Calculations on a ferroelectric Pca2_1 Hf0.5Zr0.5O2(001) film sandwiched between Ti-terminated TiN(111) electrodes under short-circuit conditions (8 cation planes thick, ordered alloy, rock-salt TiN strained to fit the film, abrupt single-domain model, polarization counted from cubic fluorite, with Nb in place of the metal of the electrode's first plane at its top interface, polarized away from the top interface, at the interface that the polarization points away from) with r2SCAN+rVV10 (remark: not checked against measurements; the film became distorted at an interface) yield a number of contacts per unit area between film O and electrode Nb atoms of 22.7 per nm², a closest O(film)···Nb(electrode) contact of 2.09 angstrom, a mean separation of film O and electrode Nb atoms in contact across the interface of 2.20 angstrom, a number of contacts per unit area between film Zr and electrode Nb atoms of 12.6 per nm², a closest Zr(film)···Nb(electrode) contact of 2.97 angstrom and a mean separation of film Zr and electrode Nb atoms in contact across the interface of 3.44 angstrom.